DFT results

1. Ir3MgN [Pm-3m]: GGA-PBE D(E) averaged from about 0.2 eV below to about 0.2 eV above E_F 0.793 states/eV per atom
2. AsCu3NNa3 [Pmmm]: GGA-PBE D(E) averaged from about 0.2 eV below to about 0.2 eV above E_F 0.219 states/eV per atom